First-principles data

transition-state theory on optB88-vdW//r2SCAN+rVV10 gives the reaction OH* + phenol → OPh* + H2O on methylated amorphous SiO2 (a model of SiOCH), with 2.8 Si-CH3 and 1.4 OH per nm² (1.45 nm² cell, gas at 10 Pa) (remark: r2SCAN+rVV10 missed its lab check on sticking probabilities; one patch of a glass that a learned potential made; the slab may have a lower form; with estimated vibrations) a Arrhenius activation energy of the reaction from the adsorbed state (250 °C) of 1.42 eV, a log10 of the rate constant of the reaction from the adsorbed state in s⁻¹ (250 °C) of -1.9, a log10 of the reverse rate constant in s⁻¹ (250 °C) of 1.5 and a log10 of the reaction probability per collision (250 °C) of -10.6.